Calculated properties

We ran r²SCAN on Zn2GaAl8 (C2/m) and found that its unscreened Drude plasma energy is 10.63 eV, its minimum unscreened ħω_p over polarizations is 10.25 eV, its lowest plasmon energy is 15.42 eV, its −ε_1/ε_2 at 633 nm is 1.2, its solar absorptivity of the opaque material is 10 % and its visible light transmittance of a 10 nm film is 7 %. We ran r²SCAN on V9Se8 (P1) and found that its net magnetic moment μ is 0.00 μB per atom. When CsSnAsBr₆ (P312, #149) is calculated with r²SCAN+rVV10, the in-plane electron effective mass m*_ab is 0.87 m_e and the effective electron mass in the c direction is 1.6 m_e. When YBiO₄ (C2/c, #15) is calculated with r²SCAN, the modulus of rigidity (G) is 58.6 GPa, the Young's modulus of elasticity is 154 GPa, the Poisson's ratio σ is 0.32, the crystal density is 7.59 g/cm^3, the incompressibility K is 138 GPa and the universal anisotropy is 0.85. We ran r²SCAN+rVV10 on C₂H₁₂N₆O₈S₂Zn (I4̄2d, #122) and found that its linear pressure coefficient of E_g is 22.0 meV/GPa, its theoretical V(dE_g/dV) is -0.60 eV, its theoretical volume deformation potential of the minimum direct band gap is -0.58 eV and its incompressibility K is 27.4 GPa. We ran r²SCAN on Zr₂ZnSi (Amm2, #38) (remark: metallic, and in good metals electrons carry most of the heat) and found that its K/G is 1.58, its longitudinal wave velocity is 6.24 km s⁻¹, its transverse elastic wave velocity v_t is 3.66 km s⁻¹, its average sound velocity is 4.05 km s⁻¹, its Θ_D is 457 K and its κ_ph,min is 1.1 W m⁻¹ K⁻¹. When MnZrO₃ (R3̄, #148) is calculated with r²SCAN+U, the Mn 3d PDOS per atom integrated over occupied states is 5.2, the centroid of the occupied Mn 3d PDOS (E_VBM = 0) is -2.20 eV, the Zr 4d PDOS per atom integrated over occupied states is 1.8, the centroid of the occupied Zr 4d PDOS (E_VBM = 0) is -4.04 eV, the O 2p PDOS per atom integrated over occupied states is 5.0 and the centroid of the occupied O 2p PDOS (E_VBM = 0) is -3.20 eV. We ran r²SCAN on La₂PtAu₃ (Pmm2, #25) and found that its DOS at the Fermi level is 0.59 per eV per atom. When Mn₂Rh₃Ir₃ (Pmmm, #47) is calculated with r²SCAN, the Mn-3d N(E_F) per eV per Mn atom is 0.52, the Rh-4d N(E_F) per eV per Rh atom is 0.96 and the Ir-5d N(E_F) per eV per Ir atom is 0.96. We ran r²SCAN+rVV10 on K3Pm3US8 (R-3m) and found that its in-plane electron effective mass m*_ab is 8.2 m_e. We ran r²SCAN on Ta3VRu (C2/m) and found that its formation enthalpy is -0.23 eV per atom. When the 99Ru Mössbauer spectrum of Ba4La2RuSbO12 (C2/m) is calculated with r²SCAN, the Ru isomer shift relative to Ru metal is 0.08 mm/s, the eQV_zz(Ru) is -0.04 mm/s, the Ru-site V_zz is -0.48 ×10²¹ V/m² and the η of the EFG at Ru is 0.83. We ran r²SCAN on Y6Ge2PSe3 (C2/m) and found that its nearest-neighbour bond length d(Y–Ge) is 2.82 Å, its nearest-neighbour bond length d(Y–P) is 2.83 Å and its nearest-neighbour bond length d(Y–Se) is 2.96 Å. When Na₆MoAs₄ (P6₃mc, #186) is calculated with r²SCAN with spin–orbit coupling, the magnitude of the valence-band spin splitting is 0.00 meV and the spin-orbit-induced spin splitting in the conduction band is 0.00 meV. When LaNiPdSnSb (P4/nmm, #129) is calculated with r²SCAN, the second-order elastic constant C11 is 164 GPa, the second-order elastic constant C12 is 56.8 GPa, the second-order elastic constant C13 is 86.2 GPa, the second-order elastic constant C33 is 148 GPa, the second-order elastic constant C44 is 43.4 GPa and the second-order elastic constant C66 is 40.1 GPa. We ran r²SCAN on TiZn₃ (P6₃/mmc, #194) and found that its modulus of rigidity (G) is 49.8 GPa, its Young's modulus of elasticity is 131 GPa, its Poisson's ratio σ is 0.31, its crystal density is 7.03 g/cm^3, its incompressibility K is 115 GPa and its universal anisotropy is 0.41.